Formula & Space group & Case & Functional & Result \\
\hline
Au4 Mg1 Ti1(010) slab & Cmmm & 12.9 Å film & PBEsol & work function 5.04 eV \\
Ca5Cu2In & Fmmm & neutral In-on-Ca antisite (14-fold site), 32-atom cell, from the pure elements & PET-OMat-S (machine-learned potential) & formation energy -0.42 eV \\